DFT results

Compound  Space group  Case  experiment  Method  Remark  Result
Pb2CdSn3Se6  C2/m  on the lattice of Pb2CdSn3S6  -  DFT (PBEsol)  without LO-TO splitting  highest-frequency Γ mode without LO–TO splitting 169 cm^-1
Sr2SeI2  P-3m1  in the Sr2TeI2 lattice  -  optB88-vdW  without LO-TO splitting  highest-frequency Γ mode without LO–TO splitting 157 cm^-1
ScAlBi2O6  Cm  -  -  rev-vdW-DF2  -  harmonic mean of the directional hole effective masses 3.316 m0
Al2SbBi  I-42d  -  -  r2SCANh  -  calculated direct band gap 1.396 eV
La2Zn3InAl4  Amm2  -  -  r2SCAN meta-GGA  -  calculated band gap 0.00 eV
InAgSr  Imm2  (001)-plane biaxial strain: -2.25%  -  HSE12s  -  calculated band gap 0.00 eV
B2 TiAl  Pm-3m  -  TiAl (phase not stated): band gap = 0 eV (metallic, no gap)  GW (G0W0@PBE)  -  calculated band gap 0.00 eV
B2Al4P5As  P3m1  -  -  r2SCAN meta-GGA  -  harmonic mean of the directional hole effective masses 0.379 m0